DFT results

According to GW (G0W0 from PBE), TaNb3N4 [C2] (+2.25% shear strain between [100] and [001]) has a calculated minimum direct energy gap of 0.775 eV. According to PBE+D3(BJ), monoclinic SbTaCl$_8$ [P2/m] has a calculated VBM–CBM gap of 0.68 eV. When BN (P63/mmc) is measured, the band gap is 6.0 eV (hexagonal). At the HSE06 level, h-BN shows a calculated VBM–CBM gap of 4.79 eV. At the BLYP level, tetragonal lead zinc sulfide PbZnS$_2$ [P$\bar{4}$m2] shows a calculated VBM–CBM gap of 0.88 eV. When Si0.5Ge0.5 (alloy, amorphous) is measured, the optical gap is 1.45 eV (film, hydrogenated a-Si,Ge:H, about 50 at.% Ge, glow discharge, Tauc plot). At the HSE06 level, wurtzite SiGe [P63mc] shows a calculated VBM–CBM gap of 1.01 eV. According to GW (G0W0 from PBE), SnSiO4 [Cmmm] (+0.5% uniaxial strain along [001]) has a calculated VBM–CBM gap of 3.65 eV. At the MACE-MPA-0 (machine-learned potential) level, orthorhombic Co-Au-Sn compound CoAuSn$_8$ [C222] shows a polycrystalline shear modulus in the Voigt-Reuss-Hill approximation of 17.55 GPa and a Young's modulus (Voigt–Reuss–Hill average) of 47.66 GPa. At the MACE-MPA-0 (machine-learned potential) level, hexagonal manganese telluride MnTe [P6$_3$/mmc] (+3% biaxial strain parallel to (11$\bar{2}$0)) shows an energy difference ΔE with respect to the unstrained lattice of 6.765 meV per atom and an average in-plane normal stress (+ tensile, − compressive) of 1.528 GPa. At the PBEsol level, orthorhombic Nb$_2$AsP [Imm2] (-0.75% biaxial strain parallel to (001)) shows a density of states within about 0.2 eV of the Fermi energy of 0.178 states/eV per atom, an energy difference ΔE with respect to the unstrained lattice of 2.183 meV per atom and an average in-plane normal stress (+ tensile, − compressive) of -2.670 GPa. At the r2SCAN level, tetragonal Cu-Al compound Cu$_{15}$Al$_4$ [P4/mmm] (under biaxial strain of -3% in the (001) plane, other dimensions fixed) shows a density of states within about 0.4 eV of the Fermi energy of 0.287 states/eV per atom, an energy difference ΔE with respect to the unstrained lattice of 23.93 meV per atom and an average in-plane normal stress (+ tensile, − compressive) of -11.22 GPa. At the r²SCAN+D3(BJ) level, monoclinic Ga$_2$InBAs$_4$ [Pm] (remark: doubtful: the gap is so narrow that the bands may be crossed or inverted) shows a calculated minimum direct energy gap of 0.046 eV. According to PBE, rhombohedral Sn$_4$S$_7$Se [R3m] (uniaxial ε_[1$\bar{1}$00] = +1.5%, ε$_⊥$ = 0) has an electron effective mass m* of 0.42 mₑ.